Simulation summary

Crystal  Functional  Remark  Energy change of the surface reaction, each species adsorbed on its own [eV]
the reaction cyclo[C(C(CH)(CH2))CCHC(CH2)CHCH]* → cyclo[C(C(C)(CH2))CCHC(CH2)CHCH]* + H* on Ru(10-15)  optB88-vdW//rev-vdW-DF2  not checked against measurements  -0.16